Q: What does PBEsol ΔSCF on r2SCAN+rVV10 geometries give for a C atom (in CH3; bonded to 3 H, and to Al of the surface) of reacted GaMe3 (split into C2H6Ga (on F) and CH3 (on Al)) on amorphous Al2O3 with 7.2 F atoms/nm² (at a coverage of 0.90/nm²) (remark: its lab check passed, but had no case like this; one small patch, and a learned potential made the glass; the surface is metastable, as it has a lower form; other products may be lower)?
A: The BE(C 1s) relative to E_vac of the surface prior to adsorption (single-line experimental calibration) is 289.87 eV.

Task: estimate the HSE06 ΔSCF on r2SCAN+rVV10 geometries result for a C atom (in CH2O2; bonded to H and 2 O, and to C of the surface) of reacted HCOOH (turned into C2H5O2 (with CH3 from the slab, on Si)) on α-cristobalite SiO2(101) slab terminated by 2.4 Me3SiO and 2.4 OH groups per nm² of surface (at a coverage of 0.61/nm²) (remark: its lab check passed, but had no case like this; one of several forms of this termination; other products may be lower).
Answer: BE(C 1s) relative to E_vac of the surface prior to adsorption (single-line experimental calibration) 292.99 eV

Q: What does r2SCAN ΔSCF on r2SCAN+rVV10 geometries give for a C atom (in C8H8O2Ru; bonded to 2 H and 2 C; one of 2 alike) of the adsorbed product of the step Ru(chd)(CO)3 → Ru(chd)(CO)2* + CO (chd = 1,3-cyclohexadiene) on monoclinic HfO2(-111) hydroxylated to 2.3 bridged and 2.3 terminal OH groups/nm² (at a coverage of 0.76/nm²) (remark: its lab check passed, but had no case like this; the product may have lower forms)?
A: The BE(C 1s) relative to E_vac of the surface prior to adsorption (single-line experimental calibration) is 289.73 eV.

Task: estimate the PBEsol ΔSCF on r2SCAN+rVV10 geometries result for a C atom (bonded to H, O and 2 C; one of 4 alike) of gaseous tetraisopropoxozirconium (Zr(OiPr)4) (free gas-phase molecule) (remark: its lab check passed, but lacked some of these elements).
Answer: C 1s XPS binding energy on the vacuum scale with single-line experimental calibration 291.76 eV and C 1s binding energy shift relative to C bonded to 4 H in gas-phase CH4 0.92 eV

Q: What does RPBE ΔSCF on r2SCAN+rVV10 geometries give for a C atom (bonded to 3 H and C; C-C 1.53 Å) of intact adsorbed Ru(EtCp)2 on bare Ir(111) surface (at a coverage of 0.98/nm²) (remark: its lab check passed, but had no case like this; partly dissociated, with a bond stretched by over 18%; at best metastable, as a reacted form is lower; the hole is probably overscreened in this small cell; a charge-transfer final state, so the main line may lie higher)?
A: The C 1s BE (vs. E_F, one-point calibration to experiment) is 285.75 eV.

Task: estimate the PBEsol ΔSCF on r2SCAN+rVV10 geometries result for a C atom (bonded to 3 F and C; one of 2 alike) of intact adsorbed hexafluoroacetylacetone (enol) on adsorbate-free (100) surface of Si0.5Ge0.5 with p(2×2)-ordered tilted dimers (at a coverage of 0.82/nm²) (remark: its lab check passed, but had no case like this; one random arrangement of the alloy; less sure, as electrons probably drifted into a level that the hole pulls down).
Answer: BE(C 1s) relative to E_vac of the surface prior to adsorption (single-line experimental calibration) 296.56 eV

Q: What does r2SCAN ΔSCF on r2SCAN+rVV10 geometries give for a C atom (bonded to 3 H and C; one of 2 alike) of intact adsorbed iPrOH on bare Cu(111) (coverage 1.14 per nm²) (remark: the hole is probably overscreened in this small cell)?
A: The C 1s BE (vs. E_F, one-point calibration to experiment) is 284.87 eV.

Task: estimate the r2SCAN ΔSCF on r2SCAN+rVV10 geometries result for a C atom (bonded to H, 2 C and Hf; C-C 1.42 to 1.47 Å, C-Hf 2.47 Å) of intact adsorbed HfCp2Me2 on bare Mo(110) (coverage 0.89 per nm²) (remark: its lab check passed, but had no case like this; partly dissociated, with a bond stretched by over 18%; at best metastable, as a reacted form is lower).
Answer: C 1s BE (vs. E_F, one-point calibration to experiment) 284.09 eV